Within hybrid DFT (HSE06), Ni on Si's site in amorphous Si2N2O (remark: this method missed its lab check in oxides; a learned potential made the glass) is found to have a standard deviation of the site distribution of vertical levels for the -1 to 0 transition, referenced to the valence band top of 0.67 eV.
Within hybrid DFT (HSE06), Cr on Hf's site in amorphous HfSiO4 (remark: this method missed its lab check; a learned potential made the glass; often inside a band) is found to have a standard deviation of the site distribution of vertical levels for the -1 to -2 transition, referenced to the valence band top of 0.43 eV.
Selenium at the oxygen position in a-Hf18.18Si18.18O45.45N18.18 was studied in hybrid DFT (HSE06) (remark: this method missed its lab check in oxides; a learned potential made the glass; often inside a band), where its standard deviation of the site distribution of vertical levels for the +1 to +2 transition, referenced to the valence band top equals 0.28 eV.
The carbon interstitial in a-Te33.33O66.67 was studied in hybrid DFT (HSE06) (remark: this method missed its lab check; a learned potential made the glass; only 3 of 6 sites gave a value), where its standard deviation of the site distribution of vertical levels for the +3 to +2 transition, referenced to the valence band top equals 0.10 eV.
Within hybrid DFT (HSE06), ruthenium at the aluminum position in a-Al50N50 (remark: this method missed its lab check in oxides; a learned potential made the glass; often inside a band) is found to have a standard deviation of the site distribution of vertical levels for the +1 to +2 transition, referenced to the valence band top of 0.28 eV.
Within hybrid DFT (HSE06), C on N's site in amorphous Si4O5N2 (remark: this method missed its lab check in oxides; a learned potential made the glass; HSE06 spreads holes too much in silica; only 3 of 6 sites gave a value) is found to have a standard deviation of the site distribution of vertical levels for the +2 to +1 transition, referenced to the valence band top of 0.67 eV.
Within hybrid DFT (HSE06), the silver interstitial in a-La18.18Si18.18O63.64 (remark: this method missed its lab check; a learned potential made the glass; often inside a band) is found to have a standard deviation of the site distribution of vertical levels for the +1 to +2 transition, referenced to the valence band top of 0.12 eV.